Na2CuInF8 (#2)
functional: r2SCAN
Vzz at the Na nucleus: 0.39 ×10²¹ V/m²
asymmetry parameter of the electric field gradient at Na: 0.80
abs(CQ) for Na: 0.980 MHz
highest ν_NQR(Na): 0.540 MHz
Vzz at the Cu nucleus: -25.5 ×10²¹ V/m²
asymmetry parameter of the electric field gradient at Cu: 0.05

YScRu (I4mm)
functional: r2SCAN
Vzz at the Y nucleus: -2.77 ×10²¹ V/m²
asymmetry parameter of the electric field gradient at Y: 0.00
Vzz at the Sc nucleus: 1.25 ×10²¹ V/m²
asymmetry parameter of the electric field gradient at Sc: 0.00
abs(CQ) for Sc: 6.64 MHz
highest ν_NQR(Sc): 1.42 MHz

Rb4PdP2S8 (#2)
functional: r2SCAN+rVV10
Vzz at the P nucleus: 2.64 ×10²¹ V/m²
asymmetry parameter of the electric field gradient at P: 0.83

LaPd12 (#139)
functional: r2SCAN
Vzz at the La nucleus: 0.54 ×10²¹ V/m²
asymmetry parameter of the electric field gradient at La: 0.00
abs(CQ) for La: 2.68 MHz
highest ν_NQR(La): 0.575 MHz